First-principles data

1. one In atom on a free-standing pristine WSe₂ monolayer with the trigonal prismatic 1H structure: rev-vdW-DF2 on r2SCAN+rVV10 geometries (remark: the same calculation in r2SCAN+rVV10 missed its lab check) binding energy (at its deepest site, against the free atom, positive if bound) 0.71 eV, energy relative to the free atom (at the transition state for passing through) 4.81 eV
2. Ir adatom on a free-standing 1H-WSe₂ monolayer containing a single top-layer Se vacancy: HSE06+rVV10 on r2SCAN+rVV10 geometries (remark: the same calculation in r2SCAN+rVV10 missed its lab check) binding energy (at its deepest site, against the free atom, positive if bound) 5.80 eV, energy relative to the free atom (at the transition state for passing through) -2.20 eV, energy relative to an adatom on the pristine sheet (at its deepest site) -3.30 eV, energy relative to an adatom on the pristine sheet (at the transition state for passing through) 0.31 eV
3. one Ni atom on free-standing monolayer h-BN with a single N vacancy: RPBE on r2SCAN+rVV10 geometries (remark: the same calculation in r2SCAN+rVV10 missed its lab check) binding energy (at its deepest site, against the free atom, positive if bound) 4.20 eV, energy relative to the free atom (at the transition state for passing through) -1.42 eV, energy relative to an adatom on the pristine sheet (at its deepest site) -3.78 eV, energy relative to an adatom on the pristine sheet (at the transition state for passing through) -0.99 eV
4. one Li atom on free-standing monolayer 1H-MoSe2 with a vacancy of one Mo and all its six Se neighbours: HSE06+rVV10 on r2SCAN+rVV10 geometries (remark: the same calculation in r2SCAN+rVV10 missed its lab check; the empty opening is metastable) binding energy (at its deepest site, against the free atom, positive if bound) 3.15 eV, energy relative to an adatom on the pristine sheet (at its deepest site) -1.52 eV
5. single Sn atom on free-standing ML 1H-MoS₂ with an in-plane S divacancy, both vacancies in the top face at adjacent sites: r2SCAN+rVV10 (remark: this method missed its lab check) binding energy (at its deepest site, against the free atom, positive if bound) 3.41 eV, energy relative to the free atom (at the transition state for passing through) 1.80 eV, energy relative to bulk Sn (at its deepest site) -0.02 eV, energy relative to bulk Sn (at the transition state for passing through) 5.19 eV, energy relative to an adatom on the pristine sheet (at its deepest site) -2.23 eV, energy relative to an adatom on the pristine sheet (at the transition state for passing through) 2.99 eV
6. Mo (molybdenum) [Im3̄m], interstitial H paired with interstitial N, 108-site supercell, pair separation 2.09 Å, 1 common host neighbor, H coordinated by 4 Mo and N by 4 Mo: r²SCAN (remark: not checked against measurements; the interaction reaches far, so further shells and periodic images may matter) binding energy (positive if they attract) -0.348 eV
7. Cu (copper) [Fm3̄m], Al-F complex formed by replacing two Cu atoms with one Al and one F, separated by 1.80 Å, their lattice sites by 2.53 Å, 4 host atoms adjacent to both, 108-site supercell: r²SCAN (remark: this method missed its lab check on indium's pairs in Cu and Ag) binding energy (positive if they attract) 0.453 eV
8. single K atom on unsupported graphene with a six-carbon pore, one hexagon in size, whose 6 pore-edge atoms are substituted by O: r2SCAN+rVV10 (remark: this method missed its lab check) binding energy (at its deepest site, against the free atom, positive if bound) 2.48 eV, energy relative to bulk K (at its deepest site) -1.56 eV, energy relative to an adatom on the pristine sheet (at its deepest site) -1.03 eV
9. one Bi atom on a free-standing pristine TaS₂ monolayer with the trigonal prismatic 1H structure: rev-vdW-DF2 (remark: the same calculation in r2SCAN+rVV10 missed its lab check) binding energy (at its deepest site, against the free atom, positive if bound) 2.37 eV, energy relative to the free atom (at the transition state for passing through) 3.33 eV, energy relative to bulk Bi (at its deepest site) 0.41 eV, energy relative to bulk Bi (at the transition state for passing through) 6.11 eV
10. Ni adatom on freestanding 1H-MoS₂ (monolayer, ε = 4% biaxial tension) with one S vacancy on each side, nearest to each other: RPBE on r2SCAN+rVV10 geometries (remark: the same calculation in r2SCAN+rVV10 missed its lab check) binding energy (at its deepest site, against the free atom, positive if bound) 3.70 eV, energy relative to the free atom (at the transition state for passing through) -3.02 eV, energy relative to an adatom on the pristine sheet (at its deepest site) -0.88 eV, energy relative to an adatom on the pristine sheet (at the transition state for passing through) -0.21 eV
11. one palladium atom on a suspended hexagonal BN single layer containing a double vacancy: rev-vdW-DF2 on r2SCAN+rVV10 geometries (remark: the same calculation in r2SCAN+rVV10 missed its lab check) binding energy (at its deepest site, against the free atom, positive if bound) 5.86 eV, energy relative to the free atom (at the transition state for passing through) -5.07 eV, energy relative to an adatom on the pristine sheet (at its deepest site) -4.75 eV, energy relative to an adatom on the pristine sheet (at the transition state for passing through) -3.96 eV
12. one Mo atom on substrate-free monolayer 1H-WSe₂ with an isolated O_Se point defect in the top Se sublayer: rev-vdW-DF2 on r2SCAN+rVV10 geometries (remark: the same calculation in r2SCAN+rVV10 missed its lab check; a lower state that displaces an atom of the sheet isn't counted) binding energy (at its deepest site, against the free atom, positive if bound) 2.49 eV, energy relative to an adatom on the pristine sheet (at its deepest site) -1.67 eV
13. one Ru atom on a free-standing 1H-MoSe₂ monolayer with an Se tetravacancy, two adjacent sites vacant in both the top and bottom faces: RPBE on r2SCAN+rVV10 geometries (remark: the same calculation in r2SCAN+rVV10 missed its lab check) binding energy (at its deepest site, against the free atom, positive if bound) 5.09 eV, energy relative to the free atom (at the transition state for passing through) -3.94 eV, energy relative to an adatom on the pristine sheet (at its deepest site) -3.18 eV, energy relative to an adatom on the pristine sheet (at the transition state for passing through) -2.04 eV
14. one Al atom on free-standing pristine monolayer 1H-WSe2, at 2% biaxial tension: RPBE on r2SCAN+rVV10 geometries (remark: the same calculation in r2SCAN+rVV10 missed its lab check) binding energy (at its deepest site, against the free atom, positive if bound) 0.64 eV
15. Al (aluminum) [Fm3̄m], Ru on one Al site paired with F displaced from the center of a second, vacant Al site, 108-site supercell, pair separation 3.37 Å, lattice-site separation 3.99 Å, 2 common host neighbors, F coordinated by 3 Al: r²SCAN (remark: this method missed its lab check on indium's pairs in Cu and Ag; may include binding to the vacancy beside F; may not be converged with the k-mesh) binding energy (positive if they attract) 0.138 eV
16. Y (single atom) / pristine free-standing graphene: rev-vdW-DF2 on r2SCAN+rVV10 geometries (remark: the same calculation in r2SCAN+rVV10 missed its lab check) binding energy (at its deepest site, against the free atom, positive if bound) 1.70 eV, energy relative to the free atom (at the transition state for passing through) 6.76 eV